DFT results

Compound & Space group & System & Functional & Result & expt. \\
\hline
Zr2InN & P63/mmc & -0.8% biaxial strain in the (0001) plane & DFT (r2SCAN) & a 3.267 Å; c-axis length 14.99 Å; calculated density 7.460 g cm⁻³; ⟨d$_{NN}$⟩ 2.482 Å; smallest first-neighbour distance of nitrogen 2.268 Å; maximum distance from N to its first-shell neighbors 2.268 Å & unstrained Zr2InN (MAX phase, P63/mmc): a = 3.27, c = 14.83 Å; unstrained Zr2InN (P63/mmc): density = 7.53 g/cm³ (theoretical density from lattice parameters) \\
PtNb2S6 & C2/m & at 3 GPa & r2SCAN+D3(BJ) & a 11.36 Å; lattice constant b 3.241 Å; c-axis length 9.701 Å; calculated density 5.842 g cm⁻³; ⟨d$_{NN}$⟩ 2.386 Å; smallest first-neighbour distance of platinum 2.315 Å & - \\
PrCuO3 & R-3c & - & DFT (PBEsol) & a 5.485 Å; c-axis length 12.73 Å; calculated density 7.585 g cm⁻³; ⟨d$_{NN}$⟩ 2.025 Å & - \\
triclinic C$_3$H$_6$N$_8$ & P$\bar{1}$ & - & r2SCAN+D3(BJ) & a 6.133 Å; lattice constant b 6.991 Å; c-axis length 7.866 Å; calculated density 1.808 g cm⁻³; ⟨d$_{NN}$⟩ 1.165 Å; smallest first-neighbour distance of carbon 1.306 Å & - \\
1T-ZrTe$_2$ & - & - & r2SCAN+D3(BJ) & a 3.983 Å; c-axis length 6.706 Å; calculated density 6.243 g cm⁻³; ⟨d$_{NN}$⟩ 2.902 Å; smallest first-neighbour distance of zirconium 2.902 Å; maximum distance from Zr to its first-shell neighbors 2.902 Å & a = 3.95, c = 6.63 Å (octahedral coordination), density = 6.38 g/cm³ \\
cubic Cs$_2$IrF$_6$ & Fm$\bar{3}$m & +3% biaxial strain in the (111) plane & DFT (r2SCAN) & a 9.106 Å; calculated density 5.044 g cm⁻³; ⟨d$_{NN}$⟩ 2.230 Å; smallest first-neighbour distance of cesium 3.175 Å; maximum distance from Cs to its first-shell neighbors 3.295 Å; strain perpendicular to the (111) plane -2.952 % & - \\
AlB2-type HfB2 & P6/mmm & - & DFT (r2SCAN) & a 3.133 Å; c-axis length 3.479 Å; calculated density 11.23 g cm⁻³; ⟨d$_{NN}$⟩ 2.042 Å; smallest first-neighbour distance of boron 1.809 Å; maximum distance from B to its first-shell neighbors 1.809 Å & a = 3.141 Å (hexagonal), density = 11.19 g/cm³ (hexagonal, theoretical density) \\
Co2Pd2Cu3 & Imm2 & - & DFT (PBEsol) & a 2.615 Å; lattice constant b 3.589 Å; c-axis length 18.11 Å; calculated density 10.19 g cm⁻³; ⟨d$_{NN}$⟩ 2.529 Å; smallest first-neighbour distance of palladium 2.548 Å & - \\